First-principles data

Si(100)-(2×1):F with one F per dimer atom, etch step F2(g) → F (on a further Si) + F (on the site's neighbour Si), with the surface's As-Si and Si-Si parted (the first reaction of F2 near the Si-Si back bond of (*Si)2(*SiF)SiF; doped with As; As in place of a subsurface Si, two bonds from the site), supercell cross-section 1.18 nm²; r²SCAN+rVV10 (remark: this method missed its lab check on barriers; another bond may react more easily; for very heavy doping, and the dopant's effect is uncertain by about 0.1 eV; no saddle was found); E$_{a}$ from the start of the path 0.00 eV
β-Si3N4(0001) with 6.0 OH and 6.0 NH per nm², reaction N-H* + MoOF4 → N-MoOF3* + HF, 1.50 nm² cell; HSE06-D3(BJ)//r²SCAN+rVV10 (remark: r2SCAN+rVV10 missed its lab check on barriers; a lower path may exist; includes a surface proton's move; the slab has a lower form); energy barrier with respect to the adsorbed state 2.44 eV
amorphous SiO$_{2}$ with an OH coverage of 4.1 nm⁻², etch step (*O)3SiF + HF(g) + H2O(g) → (*O)2SiF2 + *OH + H2O(g) (HF breaking the Si-O back bond, with H2O as the proton's relay), initial Si site coordination: 1 F at 1.59 Å + 3 O at 1.60/1.62/1.63 Å, A$_{cell}$ = 1.45 nm²; HSE06-D3(BJ)//r²SCAN+rVV10 (remark: r2SCAN+rVV10 missed its lab check on barriers; a higher saddle may lie on the way; one patch of a glass that a learned potential made; one site of one small amorphous model; the reference surface relaxed to a lower form; the surface is metastable, as it has a lower form); reaction barrier with respect to the adsorbed reactant 0.78 eV; E$_{TS}$ − E$_{separated}$ reactants -0.49 eV; barrier for the reverse step, starting from the adsorbed products 1.10 eV
otherwise clean Si(001)-2×1, with its top three layers of Ge, reaction Cl* + H* → HCl(g) (recombinative desorption) at neighbouring atoms of two dimers in one row (Ge-Cl and Ge-H), periodic surface cell, 2.36 nm²; r²SCAN+rVV10 (remark: this method missed its lab check on barriers; a state with two lone dangling bonds may have a lower, spin-polarized form); E$_{a}$ 1.27 eV; overall energy barrier including desorption (largest rise from any state to a later one) 1.71 eV
clean (001) facet of m-HfO$_{2}$, etch step HBr(g) → Br (on 2 Hf) + H (on 1 O) (HBr splitting its H-Br bond, starting over Hf and O), 1.06 nm^2 surface supercell; r²SCAN+rVV10 (remark: not checked against measurements; no saddle was found; the surface is metastable, as it has a lower form); E$_{a}$ from the initial state of the path 0.00 eV
clean Al0.5Ga0.5As(110), reaction AsH3(g) → AsH2* + H* (dissociative adsorption; AsH2 goes to the Ga atom and H to the As atom) at two bonded surface atoms (bare Ga and bare As), 1.36 nm² cell; HSE06-D3(BJ)//r²SCAN+rVV10 (remark: r2SCAN+rVV10 missed its lab check on barriers; one random arrangement of the alloy); activation energy with respect to the adsorbed reactant 1.26 eV; E$_{TS}$ − E(separated reactants) 0.41 eV; backward reaction barrier 1.30 eV
Cu$_{2}$O(100) with 5.6 bridging OH per 100 Å² (model for the native oxide on copper), reaction O-H* + Ru(C6H6)(chd) → O-Ru(chd)(C6H6·H)* (Ru(C6H6)(chd) = (benzene)(1,3-cyclohexadiene)ruthenium), simulation cell cross-section 1.43 nm²; optB88-vdW//r²SCAN+rVV10 (remark: r2SCAN+rVV10 missed its lab check on barriers; a lower path may exist); energy barrier with respect to the adsorbed state 1.73 eV; energy of the transition state with respect to the separated reactants 0.75 eV
amorphous-phase LaAlO$_{3}$, reaction La-O + H2O → La-OH + H-O of one molecule with one La-O bond, single typical site, bond length 2.5 Å, first shell of target La: 8 O, of leaving O: 1 Al and 3 La, angles to the bond at O: 92°, 98°, 104°; r²SCAN+rVV10 (remark: barely checked against measurements; a learned potential made the glass; other bonds change too; probably about 0.2 eV too low, to judge by coupled cluster on molecules; the search is unsure in glasses with a metal; includes the molecule's move from another atom, where it may react more easily; the attacked bond doesn't fully break; a higher saddle may lie on the way); activation energy relative to the molecule's lowest-energy state next to the bond 0.93 eV
otherwise clean GaAs(110), reaction PH2* → PH* + H* (decomposition of an adsorbed fragment; the group's H moves to a surface As atom that is three or more bonds from its site, and its P atom bonds to a surface Ga atom that is two bonds from its site) at two bonded surface atoms (Ga-PH2 and As-H), 1.35 nm² cell; ωB97M-V//r²SCAN+rVV10 (remark: r2SCAN+rVV10 missed its lab check on barriers); E$_{a}$ 2.24 eV; backward reaction barrier 0.67 eV
amorphous TiO$_{2}$ with 4.1 OH/nm², reaction MoCp2H2 → MoH(C5H5)2* + H* (MoCp2H2 = bis(cyclopentadienyl)dihydridomolybdenum), simulation cell cross-section 1.46 nm²; optB88-vdW//r²SCAN+rVV10 (remark: r2SCAN+rVV10 missed its lab check on barriers; one patch of a glass that a learned potential made); energy barrier with respect to the adsorbed state 1.89 eV; energy of the transition state with respect to the separated reactants 0.38 eV
otherwise bare Si(001)-(2×1) with one As atom immediately beneath the site, reaction Cl* + H* → HCl(g) (recombinative desorption) at neighbouring atoms of two dimers in one row (Si-Cl and Si-H), periodic surface cell, 2.36 nm²; RPBE//r²SCAN+rVV10 (remark: r2SCAN+rVV10 missed its lab check on barriers; no saddle was found); E$_{a}$ 2.28 eV
pristine W(110), reaction C6H9* + H2 → hexyne + H* at a full inhibitor layer of 3-hexyne (bound by hexyne → C6H9* + ½ H2; 3.4 per nm²), simulation cell cross-section 1.48 nm²; optB88-vdW//r²SCAN+rVV10 (remark: r2SCAN+rVV10 missed its lab check on layers' densities and losses; a barrierless path may exist; a higher saddle may lie on the way; the saddle may be that of another motion); energy barrier with respect to the adsorbed state 0.71 eV; energy of the transition state with respect to the separated reactants 0.47 eV
otherwise bare Si(001)-(2×1) with one C atom immediately beneath the site, reaction H* + H* → H2(g) (recombinative desorption) at the two atoms of one dimer (Si-H and Si-H), periodic surface cell, 2.36 nm²; RPBE//r²SCAN+rVV10 (remark: r2SCAN+rVV10 missed its lab check on barriers; a lower path may exist); E$_{a}$ 2.50 eV; ΔE‡_rev (adsorbed products) 0.61 eV
NiAl(110) with 1.1 Br per nm² on its terrace, etch step *Al + *Br → AlBr(g) (the Al is an adatom, and takes Br from the terrace), 0.92 nm^2 surface supercell; rev-vdW-DF2//r²SCAN+rVV10 (remark: not checked against measurements; a higher saddle may lie on the way); E$_{a}$ 0.05 eV; barrier for the reverse step, starting from the adsorbed products 0.97 eV; overall barrier including desorption (largest rise from any state to a later one) 2.33 eV
bare Cu(111), reaction aniline → NHPh* + H* (by N-H scission), 0.88 nm² cell; r²SCAN+rVV10 (remark: this method missed its lab check on barriers); energy barrier with respect to the adsorbed state 1.25 eV; energy of the transition state with respect to the separated reactants 0.07 eV
amorphous Si$_{28}$B$_{6}$P$_{4}$O$_{75}$ (BPSG, 3 B : 2 P : 14 Si), reaction P-O + NH3 → P-NH2 + H-O of one molecule with one P-O bond, at one typical 1.58 Å bond of the attacked PO4 unit, leaving O attached to 1 B and 1 P, its other bond at 140° to this one; r²SCAN+rVV10 (remark: barely checked against measurements; the glass is a bond-switching model; other bonds change too; probably about 0.2 eV too low, to judge by coupled cluster on molecules; includes the molecule's move from another atom, where it may react more easily); activation energy relative to the molecule's lowest-energy state next to the bond 2.42 eV
amorphous MoO3 with 4.1 OH per nm² (a model of molybdenum's native oxide), reaction C3H9OSi* + H* → C3H10OSi at a full inhibitor layer of (dimethylamino)trimethylsilane (bound by SiMe3(NMe2) + H* → SiC3H9* + C2H7N; 2.7 per nm²), 1.46 nm² cell; r²SCAN+rVV10 (remark: this method missed its lab check on layers' densities and losses; an approximate top, which may be no true saddle; one patch of a glass that a learned potential made); E$_{a}$ 1.09 eV
clean InAs(110), reaction Mg (adatom) + In (top layer) → Mg (top layer) + In (adatom) (an adatom's exchange into the top layer), 1.57 nm² cell; r²SCAN+rVV10 (remark: not checked against measurements); E$_{a}$ 0.97 eV; backward reaction barrier 1.68 eV
adsorbate-free Ge(001)-(2×1), reaction SiH2Cl2(g) → SiHCl2* + H* (dissociative adsorption; SiHCl2 goes to the Sn atom and H to the Ge atom) at neighbouring atoms of two dimers in one row (bare Ge and bare Sn), periodic surface cell, 2.56 nm²; HSE06-D3(BJ)//r²SCAN+rVV10 (remark: r2SCAN+rVV10 missed its lab check on barriers); activation energy with respect to the adsorbed reactant 0.68 eV; E$_{TS}$ − E(separated reactants) 0.12 eV; backward reaction barrier 1.25 eV; overall reaction barrier, maximum energy rise from any state to a subsequent state 0.68 eV
amorphous WO3 with 4.1 OH per nm² (a model of tungsten's native oxide), reaction RuCp2 → C10H9Ru* + H* (by C-H scission; RuCp2 = bis(cyclopentadienyl)ruthenium), 1.46 nm² cell; rev-vdW-DF2//r²SCAN+rVV10 (remark: r2SCAN+rVV10 missed its lab check on barriers; one patch of a glass that a learned potential made); energy barrier with respect to the adsorbed state 1.59 eV; energy of the transition state with respect to the separated reactants 0.71 eV
hydroxylated beta-Ga$_{2}$O$_{3}$ (010) surface with 5.8 terminal and 5.8 bridging OH groups per square nanometre, reaction O-H* + Hf(NMe2)4 → O-Hf(NMe2)3* + HNMe2 (first ligand exchange), periodic surface cell, 1.37 nm²; r²SCAN+rVV10 (remark: this method missed its lab check on barriers; a barrierless path may exist; a lower path may exist; other bonds change too); activation barrier relative to the start of the reaction pathway 0.17 eV; E$_{TS}$ − E(separated reactants) -1.74 eV; ΔE‡_rev (adsorbed products) 0.88 eV; overall energy barrier including desorption (largest rise from any state to a later one) 0.96 eV
clean TiN(100), reaction [C4H9S]* + W(CO)6 → [C4H9S]W(CO)5* + CO at a full inhibitor layer of butanethiol (bound by BuSH → C4H9S* + ½ H2; 5.6 per nm²), simulation cell cross-section 1.78 nm²; optB88-vdW//r²SCAN+rVV10 (remark: not checked against measurements; from a constrained structure, not a true saddle; its electronic state is in doubt; the reference layer relaxed to a lower form); energy barrier with respect to the adsorbed state 5.26 eV
Ge(111) surface with H termination, reaction GeH2(g) + H* → GeH3* (insertion in a surface bond) at a surface Ge atom, periodic surface cell, 1.25 nm²; ωB97M-V//r²SCAN+rVV10 with a CCSD(T) cluster correction (remark: not checked against measurements; a barrierless path may exist); activation energy with respect to the adsorbed reactant 0.10 eV; E$_{TS}$ − E(separated reactants) -0.53 eV; backward reaction barrier 1.72 eV
fluorinated alpha-Al$_{2}$O$_{3}$(0001), 10.2 F/nm², ligand transfer F* + AlCl(CH3)2 → CH3* + AlFCl(CH3), which hands CH3 to a top Al atom (originally bonded to 2 O and 2 F), 1.37 nm^2 surface supercell; ωB97M-V//r²SCAN+rVV10 (remark: r2SCAN+rVV10 missed its lab check on barriers; a higher saddle may lie on the way; the starting site has a lower form); reaction barrier with respect to the adsorbed reactant 0.69 eV; E$_{TS}$ − E$_{separated}$ reactants -0.95 eV; barrier for the reverse step, starting from the adsorbed products 0.50 eV; overall barrier including desorption (largest rise from any state to a later one) 1.33 eV
fluorinated ZnO(10$\bar{1}$0) in the wurtzite structure, 11.9×10¹⁴ F/cm², ligand transfer F* + Hhfac → hfac* + HF, which hands hfac to a top Zn atom (originally bonded to 4 F and 1 O), 1.34 nm^2 surface supercell; HSE06-D3(BJ)//r²SCAN+rVV10 (remark: r2SCAN+rVV10 missed its lab check on barriers; a lower path may exist; the saddle may be that of another motion; the surface is metastable, as it has a lower form); reaction barrier with respect to the adsorbed reactant 0.32 eV; E$_{TS}$ − E$_{separated}$ reactants -0.36 eV; barrier for the reverse step, starting from the adsorbed products 0.14 eV; overall barrier including desorption (largest rise from any state to a later one) 0.43 eV